DFT results

formula	symmetry	case	method	remark	result
Ce2Ni2Al3Si5	Cm	-	PET-OMat-S (machine-learned potential)	-	E$_f$ -0.5 eV per atom
LaCu$_2$P$_2$	P4/nmm	(100) slab, 6.3 Å slab	DFT-PBEsol	-	surface formation energy 1.0 J m⁻²
ordered InP$_{0.2}$As$_{0.8}$	Imm2	(010) slab, 10.7 Å slab	DFT (LDA)	doubtful: it includes the strain energy of another functional's geometry	surface formation energy 0.7 J m⁻²
Mg$_6$ZnGa	Amm2	-	DFT-r2SCAN	-	lattice parameter a 4.885 angstrom; cell parameter along the b axis 6.324 angstrom; unit cell dimension c 10.44 angstrom
rhombohedral LaGaO$_3$	R-3c	point defect $\mathrm{Sb_{Ga}}$, 1 out of 6	DFT-r2SCAN	doubtful: two programs disagree under PBEsol	substitution energy E$_{sub}$ 4.3 eV
BiGaSnTe	R3m	-	DFT (LDA)	-	C$_{33}$ 52.09 GPa; C$_{44}$ 10.61 GPa; VRH Poisson's ratio 0.312
MnFeAu$_4$Pd$_3$	Cm	-	DFT-r2SCAN	-	volumetric mass density 14.21 g/cc; average nearest-neighbor distance 2.755 angstrom; lattice parameter a 8.993 angstrom; cell parameter along the b axis 3.969 angstrom; unit cell dimension c 8.436 angstrom; lattice parameter β (conventional cell) 109.0 deg
Ag5ZnIn	P4/mmm	-	r2SCAN+rVV10	-	density of states N(E) averaged over approximately E$_F$ ± 0.4 eV 0.321 states/eV per atom